r2SCAN+rVV10 predicts that a loss peak (mostly the O-H stretch of OH bonded to Hf) in the infrared difference spectrum (after less before, reacting groups only, field normal to the surface, 20 cm-1 line width) of the step O-H* + Si(nPr)Cl3 → O-Si(nPr)Cl2* + HCl on hydroxylated (-111) surface of monoclinic HfO$_2$ with 2.3 terminal OH/nm² and 2.3 bridging OH/nm² (1.3 nm² per periodic cell) (remark: such values missed their lab check in r2SCAN+rVV10; the product may have lower forms) has a harmonic wavenumber of 3809 cm-1.

PBEsol on r2SCAN geometries predicts that palladium impurity atoms dissolved in nickel disilicide (space group Fm-3m) (rich limits from the elemental reference phases or the onset of spontaneous vacancy formation, neglecting secondary compound phases) (remark: not checked against measurements) has an equilibrium activation energy of diffusion as an interstitial, from its most stable site (Ni-rich) of 4.45 eV and an equilibrium activation energy of diffusion as an interstitial, from its most stable site (Si-rich) of 3.77 eV.

r2SCAN-D4/SMD//B3LYP-D4 gives the oxidation reaction of SiH(GeH$_3$)(OH)-GeH$_3$ (cluster representation of SiGe) at its Si–Ge bond with the aqueous H$_2$O$_2$/F⁻ system (stepwise oxidation mechanism, with 3 additional explicit waters, etchant as a preformed complex at 1 M) (remark: this method missed its lab check; ωB97M-V's barriers for Ge and SiGe are far above those from measured etch rates) a Gibbs energy barrier at 25 °C (largest rise from the reactants or any minimum reached first) of 51.6 kJ/mol and a log10 of the Eyring rate per bond in s⁻¹ (25 °C, 1 mol/L of preassociated etchant) of 3.8.

r2SCAN molecular dynamics gives a recoil event initiated on the nitrogen sublattice of boron nitride (space group F-43m) (E$_{recoil}$ = 32.6 eV, single run, T = 0 K, N = 184 atoms, CN = 4 (B), PKA direction [0.75 0.4 1], 54° off the PKA→B bond vector, impact parameter b = 0.9 Å to N 2.4 Å ahead) a potential energy over the perfect crystal's (at 2.66 fs) of 4.50 eV, a potential energy over the perfect crystal's (at 3.74 fs) of 7.71 eV, a potential energy over the perfect crystal's (at 5.46 fs) of 12.66 eV, a potential energy over the perfect crystal's (at 8.05 fs) of 18.73 eV, a potential energy over the perfect crystal's (at 12.15 fs) of 21.36 eV and a potential energy over the perfect crystal's (at 17.72 fs) of 20.90 eV.

HSE06 ΔSCF on r2SCAN+rVV10 geometries gives a surface Zr atom (bonded to 6 O and H; 1.1 Å below the adsorbate-free surface's top heavy atom) beside intact adsorbed SiH2(NEt2)2 on clean monoclinic ZrO$_2$(-111) slab (coverage = 0.75/nm2) (remark: its lab check passed, but had no case like this; less sure for a transition metal in a compound) a core-level Zr 3d5/2 binding-energy shift (relative to the substrate's own line) of 0.09 eV.

B2GP-PLYP-D3(BJ)//ωB97X-D3(BJ) predicts that the gas-phase dissociative ionization e⁻ + V(NHMe)4 → V(NHMe)3⁺ + NHMe + 2 e⁻ (remark: not checked against measurements) has a thermochemical threshold energy at 0 K of 9.29 eV.

r2SCAN on HSE06 geometries predicts that Hf on La's site next to Y on La's site in hexagonal La2O3 (space group P-3m1) (charge 0, spin 1/2, about C1 symmetry, nucleus: O with 1 Y at 2.22 Å and 3 La at 2.34 to 2.38 Å, 4.45 Å from the atom with the most spin, mean of 2 alike) has a quadrupole coupling eQVzz/h of ¹⁷O of 0.63 MHz and a net spin on the atom (in its Voronoi cell) of 0.060 electrons.

HISS predicts that an Al–C defect pair (AlSi–CSi) in beta-silicon nitride (net magnetization 1 μB (q = -2), 0 μB (q = -3)) (remark: the pair isn't bound at some charges; such barriers missed their lab check, and real ones can be far lower) has a classical capture barrier from the configuration-coordinate curves (electron capture at charge -2) of 0.09 eV, a Marcus capture barrier (electron capture at charge -2) of 0.06 eV and a Marcus capture barrier (hole capture at charge -3) of 1.31 eV.

r2SCAN predicts that B replacing Ga at a full screw dislocation in gallium(III) arsenide (space group F-43m) (Burgers vector 1/2⟨110⟩, line along ⟨110⟩, core structure: glide set, reconstructed with a double period, one defect per 16.0 Å of line) has a distance from B to its nearest atom (in the bulk, charge 0) of 2.17 Å, a Löwdin charge of B (in the bulk, charge 0) of -0.37 e and a relaxation volume (in the bulk, charge 0) of -21.4 Å³.

transition-state theory with Eckart tunneling on CCSD(T)//ωB97X-D3(BJ) gives the addition MoO$_2$Cl$_2$(g) + HF(g) → MoO(OH)Cl$_2$F(g) (remark: not checked against measurements; may be far slower at low pressure; its basis overbinds saddles with such heavy atoms, so the barrier is probably too low) a log10 of the rate constant in cm³ molecule⁻¹ s⁻¹ (100 °C, high-pressure limit) of -23.2, a log10 of the rate constant in cm³ molecule⁻¹ s⁻¹ (200 °C, high-pressure limit) of -21.1, a log10 of the rate constant in cm³ molecule⁻¹ s⁻¹ (300 °C, high-pressure limit) of -19.7 and a log10 of the rate constant in cm³ molecule⁻¹ s⁻¹ (400 °C, high-pressure limit) of -18.7.

HSE06 ΔSCF on r2SCAN+rVV10 geometries predicts that a C atom (in C5H8N2; bonded to H, C and N; one of 2 alike) of reacted 1,3-dimethylimidazol-2-ylidene (turned into C5H8N2O (with O from the slab, with no bond to the surface)) on clean Cu$_2$O(111) (coverage = 0.81/nm2) (remark: its lab check passed, but had no case like this; another termination may be more stable; the surface is metastable, as it has a lower form; includes a rearrangement of the slab; other products may be lower; less sure, as electrons probably drifted into a level that the hole pulls down) has a core-level C 1s binding energy (from the vacuum level of the adsorbate-free surface, calibrated to one measured line) of 291.48 eV.

r2SCAN gives an O atom (bonded to 3 Ga; 2.64 Å from the defect) at an O vacancy holding one H (charge -1; as H on metal; the missing O was bonded to 3 Ga; nearest metals Ga at 1.4 Å, Ga at 1.9 Å, Ga at 2.0 Å, Ga at 3.2 Å and Ga at 3.5 Å) in amorphous indium-gallium oxide (1:5 In:Ga) (remark: not checked against measurements; a learned potential made the glass; metals trap two of the electrons, and in HSE06 such forms are almost never as stable as charge +1; without the cell's charged background, about 0.2 eV higher per unit of positive charge; with the core hole its sign may differ) an initial-state O 1s binding-energy shift (relative to its element's mean in the defect-free film) of -0.05 eV and an initial-state O 1s binding-energy shift (relative to the same atom without the defect) of -0.19 eV.